Ba₃SrSn₄O₁₂ (barium strontium tin oxide) in #111 by MACE-MPA-0 (machine-learned potential) (remark: doubtful: the cell and its end members may not have kept one structure) => enthalpy of mixing ΔH_mix from the I4/mcm end members SrSnO₃ and BaSnO₃ 7.324 meV atom⁻¹